TiW(110) (Fd-3m) [bcc (110)] contact to LaAlO3(10-14) (R-3c) / r2SCAN+rVV10 with HSE06 band edges (remark: this method failed a lab check: a barrier's change between two metals on one substrate) / Schottky barrier height for electrons 0.92 eV / Schottky barrier height for holes 4.32 eV
NiTe2/monolayer α-In2Se3 (tetrahedral In down) / r2SCAN+rVV10 with HSE06 band edges (remark: this method failed a lab check: a barrier's change between two contacts, against spectra) / Schottky barrier height for electrons 0.596 eV / Schottky barrier height for holes 0.942 eV
HfW2(110) (Fd-3m) contact to Nb2O5(100) (C2/c) / r2SCAN+rVV10 with HSE06 band edges (remark: this method failed a lab check: a barrier's change between two metals on one substrate) / Schottky barrier height for electrons 0.22 eV / Schottky barrier height for holes 3.89 eV
a-Al0.8Be0.2O1.4/4H-SiC / r2SCAN with hybrid band edges (remark: a learned potential made the glass; this method failed a lab check: barrier for electrons) / conduction band offset (CBO, Al0.8Be0.2O1.4 relative to 4H-SiC) 1.216 eV